Calculated properties

crystal & system & functional & remark & result \\
\hline
CH$_3$CH$_2$OH* → CH$_3$CHOH* + H* on Ru(0001) precovered with 5.9 Cl/nm² & A = 1.02 nm² & RPBE//rev-vdW-DF2 & any barrier to entering the layer is left out & TS energy vs. gas-phase reactant 1.10 eV \\
reaction Ni(tmeda)Cl2* → Ni(tmeda)Cl* + Cl* on Al/Ni-terminated NiAl(110) precovered with 21.9 Ni per nm² & 1.64 nm² cell, tmeda: tetramethylethylenediamine & RPBE//rev-vdW-DF2 & may include the slab's own magnetism; may be bound too weakly, as this method favours another spin; further bonds break past the saddle & TS energy vs. gas-phase reactant -0.72 eV; change in transition-state energy from the clean surface, with both energies relative to the gas -1.01 eV \\
HCHO* → HCO* + H* step on an Ir(111) slab with 2.5 Me-amd per nm² already adsorbed & 1.61 nm² cell, Me-amd: N,N'-dimethylacetamidinate & rev-vdW-DF2 & this method missed its lab check on clean surfaces' barriers; any barrier to entering the layer is left out & TS energy vs. gas-phase reactant -0.99 eV \\
SiH$_3$Cl(ads) → SiH$_3$(ads) + Cl(ads) on WSi$_2$(112) (tetragonal, Si termination, Br precoverage 6.4 nm⁻²) & A = 1.24 nm² & RPBE//rev-vdW-DF2 & the layer has a lower arrangement that the search missed; the surface itself rearranges; the layer rearranges into a higher form than its reference, and a lower one may exist & TS energy vs. gas-phase reactant 2.91 eV \\
loss of one H atom from adsorbed CH$_3$CH$_2$OH to the Mo(110) surface, leaving CH$_2$CH$_2$OH* and H*, at a CH$_2$CHCH$_2$ precoverage of 2.7 per nm² & A = 1.12 nm² & rev-vdW-DF2 & this method missed its lab check on clean surfaces' barriers; any barrier to entering the layer is left out & TS energy vs. gas-phase reactant 0.02 eV \\
reaction Rh(EtCp)(chd)* → Rh(EtCp)* + chd* on Rh(111) precovered with 7.6 O per nm² & 1.57 nm² cell, chd: 1,3-cyclohexadiene & r²SCAN+rVV10//rev-vdW-DF2 & the same calculation in rev-vdW-DF2 missed its lab check on clean surfaces' barriers; the layer has a lower arrangement that the search missed; counts from the reactant's rearranged layer; the top may be too high, as its layer is in a higher form than the reactant's; the search may have missed a lower arrangement of the layer; any barrier to entering the layer is left out; DFT didn't follow the whole path; the slab's lower magnetic state isn't used & TS energy vs. gas-phase reactant -0.68 eV \\
the reaction CH4* → CH3* + H* on Si-terminated NbSi2(10-12) precovered with 15.6 Si per nm² & 1.53 nm² cell & RPBE//rev-vdW-DF2 & the layer has a lower arrangement that the search missed; the layer is metastable & TS energy vs. gas-phase reactant 2.10 eV; change in transition-state energy from the clean surface, with both energies relative to the gas 0.67 eV \\
the reaction Ru(EtCp)2* → Ru(EtCp)* + (EtCp)* on Al-terminated RuAl(100) precovered with 1.9 CH3CH(CH2)CH3 per nm² & 1.61 nm² cell & RPBE//rev-vdW-DF2 & the path may rise further; only an estimate, as no saddle converged & TS energy vs. gas-phase reactant 4.01 eV \\
SiF$_2$I$_2$(a) → SiF$_2$I(a) + I(a) on Ti$_5$Si$_3$(0001)-Si/Ti & - & rev-vdW-DF2 & this method missed its lab check; the program warned about an electronic state; it probably has a faster way to split & TS energy vs. gas-phase reactant -2.55 eV \\
reaction AlH(CH3)2* → AlH(CH3)* + CH3* on Al-terminated γ-TiAl(110) precovered with 8.8 Cl per nm² & A = 1.37 nm² & optB88-vdW//rev-vdW-DF2 & the same calculation in rev-vdW-DF2 missed its lab check on clean surfaces' barriers; the layer has a lower arrangement that the search missed; the surface itself rearranges; counts from the reactant's rearranged layer; the top may be too high, as its layer is in a higher form than the reactant's; the search may have missed a lower arrangement of the layer; may include a further rebuilding of the surface; the layer is metastable & TS energy vs. gas-phase reactant -0.80 eV \\
reaction Ni(CH2CHCH2)(Cp)* → Ni(Cp)* + CH2CHCH2* on Ni/Si-terminated NiSi(111) precovered with 2.6 N(CH3)2 per nm² & A = 1.16 nm² & r²SCAN+rVV10//rev-vdW-DF2 & the same calculation in rev-vdW-DF2 missed its lab check on clean surfaces' barriers; the barrier may be too high, as the path starts above the reactants' lowest state; the layer rearranges into a higher form than its reference, and a lower one may exist; any barrier to entering the layer is left out & TS energy vs. gas-phase reactant -0.42 eV \\
SiH$_3$N(CH$_3$)$_2$(ads) → SiH$_2$N(CH$_3$)$_2$(ads) + H(ads) on Si-terminated tetragonal MoSi$_2$(112), N(CH$_3$)$_2$-precovered at 4.0 nm⁻² & A = 1.24 nm² & RPBE//rev-vdW-DF2 & the surface itself rearranges & TS energy vs. gas-phase reactant 2.53 eV \\
reaction Cu(P(CH3)3)(acac)* → Cu(acac)* + P(CH3)3* on Al-terminated θ-CuAl2(001) precovered with 2.7 CH3CH(CH2)CH3 per nm² & 1.83 nm² cell, acac: acetylacetonate & RPBE//rev-vdW-DF2 & the saddle has no imaginary mode on a rigid slab; the surface itself rearranges; the search may have missed a lower arrangement of the layer; further bonds break past the saddle & TS energy vs. gas-phase reactant 0.97 eV \\
dissociation of SiH$_3$CH$_3$* into SiH$_2$CH$_3$* and H* on the Si-terminated C54 TiSi$_2$(111) surface precovered with 17.6 Ti atoms/nm² & A = 1.36 nm² & RPBE//rev-vdW-DF2 & the program warned about an electronic state & TS energy vs. gas-phase reactant -1.37 eV \\
SiH$_2$Cl$_2$* dissociation into SiHCl$_2$* and H* on Si-terminated Mo$_3$Si(110) with 14.8 preadsorbed F atoms per nm² & A = 1.35 nm² & optB88-vdW//rev-vdW-DF2 & the same calculation in rev-vdW-DF2 missed its lab check on clean surfaces' barriers; the layer has a lower arrangement that the search missed; the surface itself rearranges; counts from the reactant's rearranged layer; may include a further rebuilding of the surface & TS energy vs. gas-phase reactant 1.13 eV \\
surface reaction SiCl$_2$F$_2$* → SiCl$_2$F* + F* on CsCl-type RuSi (110), Ru/Si-terminated, carrying 12.3 F per nm² beforehand & A = 0.97 nm² & r²SCAN+rVV10//rev-vdW-DF2 & the same calculation in rev-vdW-DF2 missed its lab check on clean surfaces' barriers; the layer has a lower arrangement that the search missed; the surface itself rearranges; counts from the reactant's rearranged layer; may include a further rebuilding of the surface; only an estimate, as no saddle converged & TS energy vs. gas-phase reactant 1.63 eV; change in transition-state energy from the clean surface, with both energies relative to the gas 1.10 eV \\
Al(CH$_3$CH(CH$_2$)CH$_3$)2(Cp)(a) → Al(CH$_3$CH(CH$_2$)CH$_3$)2(a) + Cp(a) on aluminum-terminated Ni$_2$Al$_3$(10$\bar{1}$1) & - & RPBE//rev-vdW-DF2 & - & TS energy vs. gas-phase reactant -0.06 eV \\
reaction Si3H8* → SiH3SiH2* + SiH3* on Si-terminated IrSi(011) (axes b < a < c) precovered with 5.1 F per nm² & A = 1.57 nm² & r²SCAN+rVV10//rev-vdW-DF2 & the same calculation in rev-vdW-DF2 missed its lab check on clean surfaces' barriers; the surface itself rearranges; any barrier to entering the layer is left out; only an estimate, as no saddle converged; further bonds break past the saddle & TS energy vs. gas-phase reactant -0.89 eV \\
reaction Sc(Me-amd)Cp2* → Sc(Me-amd)(Cp)* + (Cp)* on Sc/Si-terminated ScSi(010) (axes c < a < b) & Me-amd: N,N'-dimethylacetamidinate & RPBE//rev-vdW-DF2 & the top lies below the separated reactants or products & TS energy vs. gas-phase reactant 0.02 eV \\
reaction SiCl$_4$* → SiCl$_3$* + Cl* on Co/Si-terminated CoSi(100) precovered with 1.9 (EtCp) per nm² & A = 1.56 nm² & optB88-vdW//rev-vdW-DF2 & the same calculation in rev-vdW-DF2 missed its lab check on clean surfaces' barriers; any barrier to entering the layer is left out; DFT didn't follow the whole path & TS energy vs. gas-phase reactant -0.25 eV \\
reaction Rh(CH2CHCH2)(CO)2* → Rh(CH2CHCH2)(CO)* + CO* on Si-terminated MnP-type RhSi(011) (axes b < a < c) precovered with 3.8 N(CH3)2 per nm² & A = 1.58 nm² & RPBE//rev-vdW-DF2 & - & TS energy vs. gas-phase reactant 1.72 eV \\